r²SCAN+rVV10 predicts that the reaction OH* + CF3C2H4SH → C3H4F3S* + H2O on a-Al₂O₃ (7.2 OH/nm²) (lateral cell area: 1.11 nm²) (remark: one patch of a glass that a learned potential made; the slab has a lower form) has a r(Al–S) for the bond formed, product structure of 2.25 Å.
HSE06-D3(BJ)//r²SCAN+rVV10 with a CCSD(T) cluster correction gives the etch step (*N)2(*NH)SiH + HF(g) + H2O(g) → (*N)2SiHF···*NH2 + H2O(g) (HF adding across the Si-N back bond (to *NH), with H2O as the proton's relay) on β-Si3N4(0001) with 6.0 NH2 and 6.0 NH per nm² (1.50 nm² cell) (remark: r2SCAN+rVV10 missed its lab check on barriers) an activation barrier relative to the adsorbed reactants of 1.07 eV, a TS energy relative to isolated reactants of 0.07 eV, a reverse barrier height measured from the adsorbed product state of 0.57 eV and an overall activation energy (maximum energy rise from any state to any later state, desorption included) of 1.07 eV.
HSE06 predicts that C-site Na in 4H-SiC (Wyckoff site 2b, CN = 4 (Si), d_avg = 1.88 Å, elemental reservoirs) (remark: not checked against measurements) has a formation energy in the -1 charge state with the Fermi level at the valence band maximum of 12.38 eV.
B2GP-PLYP-D3(BJ)//ωB97X-D3(BJ) gives H atom elimination from BaH₂ upon gas-phase electron capture to leave the BaH⁻ anion (remark: not checked against measurements) a reaction threshold energy from thermochemistry at 0 K of 1.56 eV.
optB88-vdW//rev-vdW-DF2 predicts that MoO2Cl2 adsorbed on Mo(321) precovered with 10.8 O per nm² (1.11 nm² cell) (remark: the same calculation in rev-vdW-DF2 missed its lab check on clean surfaces; the layer rearranges into a higher form than its reference, and a lower one may exist; an adsorbed state may be short-lived; it may split as it lands) has an adsorption energy relative to that on the clean surface (positive = destabilized) of 3.48 eV.
ωB97M-V/SMD//B3LYP-D4 with 12 explicit outer waters plus a DLPNO-CCSD(T) correction found without them gives H⁺ dissociation from NH₃OH⁺ (the conjugate acid of NH₂OH) in aqueous medium (ligand, in any protonation state: hydroxylamine) (remark: the method's mean absolute error on like measurements is 1.0 log units) an acid dissociation constant (pKa) at 25 °C of 6.1.
ωB97M-V/SMD//B3LYP-D4 gives the third intermediate in the aqueous cleavage of the Si-O bond of Si(OH)F2-OSiH3 (a cluster model of SiO2) by water (helped by H3PO4) (3 further explicit waters, etchant at 1 mol/L, associative path; at this point: adduct) a WBI of the Si–O bond to the leaving group of 0.38, an IAO-derived charge of the silicon center of 1.98 e and a net atomic charge of the leaving O from IAO population analysis of -0.85 e.
r²SCAN with half a core hole predicts that an O atom (neighbours Ga at 1.78 Å (which has 4 O), In at 2.06 Å (6 O), In at 2.08 Å (5 O)) in amorphous In-Ga-O with In:Ga = 3:1 (defect-free, melt-quenched sample 4, broadened by 1 eV, energy scale aligned to the experimental peak of ZnO) (remark: not checked against measurements; a learned potential made the glass) has an oxygen K-edge photoabsorption cross section at peak 1 of 3 of 1.02 Mb, an oxygen K-edge photoabsorption cross section at peak 2 of 3 of 0.81 Mb and an O K-edge XANES intensity at the top of peak 3 of 3 (as a cross section) of 0.59 Mb.